{"compound": "delafossite InCuO2", "system": "Zn substituting for In, 1/7 substitution", "method": "DFT-PBEsol", "substitution energy [eV]": 1.06}
{"compound": "Zr4CoRu3Si4", "space_group": "P-1", "method": "DFT-HSE06", "theoretical band gap [eV]": 0.00}
{"compound": "PtZrSe2Te2", "space_group": "P-3m1, No. 164", "system": "neutral Se-on-Te antisite defect, supercell of 24 atoms", "method": "r²SCAN+rVV10", "density of states within about 0.4 eV of the Fermi level [states/eV per atom]": 0.275}
{"compound": "TiZr2HfN4", "space_group": "P4mm, No. 99", "system": "(110) facet, t_film = 11.2 Å", "method": "r²SCAN+SOC", "work function [eV]": 2.23}
{"compound": "Ni3C", "space_group": "P6_322, No. 182", "method": "DFT-HSE06", "density of states within about 0.2 eV of the Fermi level [states/eV per atom]": 0.387}
{"compound": "NiIrY2", "space_group": "P2_1/m, No. 11", "system": "(010) facet, t_film = 8.1 Å", "method": "r²SCAN+rVV10", "work function [eV]": 3.44}
{"compound": "Zr3Ba2O8", "space_group": "C2/m, No. 12", "method": "DFT-r2SCAN", "remark": "doubtful", "hole mass (harmonic mean over directions) [m_e]": 2.861}
{"compound": "BiPd14Zr", "space_group": "P4/mmm, No. 123", "system": "neutral Pd vacancy (site 5 of 5), vs. pure elements, 32 atoms/cell", "method": "DFT-PBEsol", "formation energy [eV]": 1.42}
{"compound": "CuAg9", "space_group": "P4/m, No. 83", "system": "(110) facet, t_film = 9.0 Å", "method": "DFT-HSE06", "work function [eV]": 4.11}
{"compound": "Ga4Co5Mn", "space_group": "P4/mmm, No. 123", "method": "DFT-HSE06", "theoretical band gap [eV]": 0.00}
{"compound": "In3AgP2Te2", "space_group": "P-4m2, No. 115", "system": "Si substituting for P, 1/8 substitution", "method": "SevenNet-0+D3(BJ) (machine-learned potential)", "substitution energy [eV]": 0.93}
{"compound": "CuMgP", "space_group": "F-43m, No. 216", "system": "(110) facet, t_film = 4.1 Å", "method": "DFT-PBEsol", "surface energy [J/m²]": 0.78}